{"compound": "FrScS2", "space_group": "C2/c", "method": "r2SCAN", "ΔH_f [eV atom⁻¹]": -1.83}